First-principles data

FeOCl (P4/nmm); r2SCAN+U+rVV10; largest site-resolved magnetic moment 3.85 Bohr magnetons; μ_0M_s 0.00 T; energy change from FM to the most stable non-FM ordering -149.8 meV per magnetic atom